At the r2SCAN+rVV10 on rev-vdW-DF2 geometries level, an ordered monolayer of the carboxylic acid C12H24O2 (R-COOH → RCOO* + ½ H2, R = undecyl) on bare Cu(100) (5.26 molecules per nm², 2 per cell) (remark: not checked against measurements) shows an energy of reaction per attached molecule starting from the unfunctionalised substrate and the gas (negative if downhill) of -2.07 eV and a Φ_bare of 4.66 eV.